1. non-crystalline SrTiO$_{3}$, reaction Sr-O + H2 → Sr-H + H-O of one molecule with one Sr-O bond, representative site with a 2.59 Å Sr–O bond, target Sr bound to 7 O, leaving O bound to 1 Ti and 3 Sr inclined at 89°, 97° and 110° to the bond, pristine site without the molecule: r2SCAN+rVV10 (remark: a learned potential made the glass) atoms-in-molecules (AIM) charge on the Sr undergoing attack 1.63 e, net Bader charge on the departing O -1.30 e